When a Ga atom (bonded to 5 O; to 4 O without the defect; 3.74 Å from the defect) at an O vacancy holding one H (charge -1; as H on metal; the missing O was bonded to 1 In and 2 Ga; nearest metals Ga at 1.7 Å, In at 1.8 Å, Ga at 2.2 Å, Ga at 3.2 Å and Ga at 3.3 Å) in a-In-Ga-O (cation ratio In:Ga = 1:5) is calculated with LAK on r2SCAN geometries (remark: such values missed their lab check; a learned potential made the glass; metals trap two of the electrons, and in HSE06 such forms are almost never as stable as charge +1), the ⁷¹Ga C_Q is -12.3 MHz. We ran r2SCAN meta-GGA on a Ga atom (bonded to 4 O; 3.01 Å from the defect) at an O vacancy holding one H (charge +1; as H on metal; the missing O was bonded to 3 Ga; nearest metals Ga at 1.7 Å, Ga at 1.9 Å, Ga at 2.3 Å, Ga at 3.0 Å and Ga at 3.7 Å) in Ga2O3 (amorphous) (remark: such values missed their lab check; a learned potential made the glass) and found that its ⁷¹Ga C_Q is 14.5 MHz and its η (EFG) is 0.64. We ran r2SCAN meta-GGA on a Ga atom (bonded to 5 O; 3.36 Å from the defect) at an O vacancy (charge 0; the missing O was bonded to 1 In and 2 Ga; nearest metals Ga at 1.6 Å, In at 1.7 Å, Ga at 1.9 Å, Ga at 3.0 Å and Ga at 3.4 Å) in a-In-Ga-O (cation ratio In:Ga = 1:2) (remark: such values missed their lab check; a learned potential made the glass) and found that its ⁷¹Ga C_Q is 11.7 MHz and its η (EFG) is 0.59. We ran HSE06 on r2SCAN geometries on a Ga atom (bonded to 4 O; to 5 O without the defect; 3.40 Å from the defect) at interstitial H (charge +1; as a hydroxyl; nearest metals Zn at 2.6 Å, Zn at 2.6 Å, Zn at 2.7 Å, Zn at 3.1 Å and Ga at 3.4 Å) in a-Ga-Zn-O (cation ratio Ga:Zn = 1:5) (remark: such values missed their lab check; a learned potential made the glass; includes a lasting rearrangement of the glass) and found that its ⁷¹Ga C_Q is 14.8 MHz. We ran HSE06 on r2SCAN geometries on a Ga atom (bonded to 4 O; 3.11 Å from the defect) at an O vacancy (charge +2; the missing O was bonded to 1 In, 1 Ga and 1 Zn; nearest metals Ga at 2.1 Å, Zn at 2.1 Å, In at 2.2 Å, Ga at 3.1 Å and Ga at 3.3 Å) in a-InGaZnO (In:Ga:Zn = 3:2:1) (remark: such values missed their lab check; a learned potential made the glass) and found that its ⁷¹Ga C_Q is 17.5 MHz. We ran HSE06 on r2SCAN geometries on a Ga atom (bonded to 4 O; 3.28 Å from the defect) at interstitial H (charge +1; as a hydroxyl; nearest metals Ga at 2.4 Å, Zn at 2.4 Å, Ga at 2.6 Å, Ga at 3.1 Å and Ga at 3.3 Å) in a-Ga-Zn-O (cation ratio Ga:Zn = 2:1) (remark: such values missed their lab check; a learned potential made the glass) and found that its ⁷¹Ga C_Q is -9.1 MHz. When a Ga atom (bonded to 4 O; 3.80 Å from the defect) at an O vacancy holding one H (charge +1; as H on metal; the missing O was bonded to 3 Ga and 1 Zn; nearest metals Ga at 1.7 Å, Ga at 2.1 Å, Ga at 2.3 Å, Zn at 2.8 Å and Ga at 3.5 Å) in a-Ga-Zn-O (cation ratio Ga:Zn = 5:1) is calculated with r2SCAN meta-GGA (remark: such values missed their lab check; a learned potential made the glass), the ⁷¹Ga C_Q is -18.6 MHz and the η (EFG) is 0.53. We ran HSE06 on r2SCAN geometries on a Ga atom (bonded to 4 O; 3.25 Å from the defect) at interstitial H (charge -1; as H on metal; nearest metals Ga at 1.6 Å, In at 2.0 Å, Ga at 2.7 Å, In at 2.7 Å and Ga at 3.3 Å) in a-In-Ga-O (cation ratio In:Ga = 1:1) (remark: such values missed their lab check; a learned potential made the glass; usually not the lowest form at this charge) and found that its ⁷¹Ga C_Q is 19.6 MHz. When a Ga atom (bonded to 5 O; to 4 O without the defect; 3.64 Å from the defect) at an O vacancy holding one H (charge +1; as H on metal; the missing O was bonded to 2 In, 1 Ga and 1 Zn; nearest metals Ga at 2.1 Å, In at 2.2 Å, Zn at 2.3 Å, In at 2.9 Å and Ga at 3.5 Å) in a-InGaZnO (In:Ga:Zn = 2:3:1) is calculated with LAK on r2SCAN geometries (remark: such values missed their lab check; a learned potential made the glass; the sign means little, as η is near 1), the ⁷¹Ga C_Q is 10.5 MHz. When a Ga atom (neighbours O at 1.85, 1.89 and 1.93 Å; H at 1.55 Å; nearest metal Zn at 3.10 Å; 1.55 Å from the defect) at an O vacancy holding two H (charge 0; as two H on metals; the missing O was bonded to 2 Ga and 1 Zn; nearest metals Ga at 1.8 Å, Ga at 2.4 Å, Zn at 2.6 Å, Ga at 3.0 Å and Ga at 3.6 Å) in a-InGaZnO (In:Ga:Zn = 1:4:1) is calculated with LAK on r2SCAN geometries (remark: such values missed their lab check; a learned potential made the glass; includes a lasting rearrangement of the glass), the ⁷¹Ga C_Q is -28.7 MHz and the η (EFG) is 0.46. We ran HSE06 on r2SCAN geometries on a Ga atom (bonded to 5 O at 1.88 to 2.01 Å) in amorphous In-Ga-Zn oxide (In:Ga:Zn = 1:2:1) (defect-free, quenched sample 8) (remark: such values missed their lab check; a learned potential made the glass; the sign means little, as η is near 1) and found that its ⁷¹Ga C_Q is 10.4 MHz. When a Ga atom (bonded to 5 O; 3.74 Å from the defect) at an O vacancy (charge 0; the missing O was bonded to 2 In and 2 Ga; nearest metals In at 1.8 Å, Ga at 1.8 Å, In at 2.1 Å, Ga at 2.3 Å and Ga at 3.7 Å) in a-In-Ga-O (cation ratio In:Ga = 2:1) is calculated with LAK on r2SCAN geometries (remark: such values missed their lab check; a learned potential made the glass), the ⁷¹Ga C_Q is 15.6 MHz.